DFT results

With rev-vdW-DF2, we obtain for an ordered monolayer of the phosphonic acid C4H11O3P (R-PO(OH)2 → RPO3H* + H*, R = butyl, H* on a surface anion) on bare Cu<sub>2</sub>O(111) surface (3.23 molecules per square nanometre, with 1 in the computational cell) (remark: a non-stoichiometric surface may be more stable; includes a rearrangement of the surface) a tail gauche bond count of 0 per cell, a mean number of adsorbate–substrate bonds of 1 per molecule and an O_ads–Cu_surf bond distance of 1.85 Å.
Calculations on subsurface interstitial N under the Cu(111) surface (2.0 N atoms/nm², most stable site 2.15 to 4.3 Å deep) with rev-vdW-DF2 yield a height of the nitrogen atom over the uppermost atoms of the pristine surface of -3.05 Å, a shortest d(N–Cu) of 1.93 Å and a Bader charge on N of -1.11 e.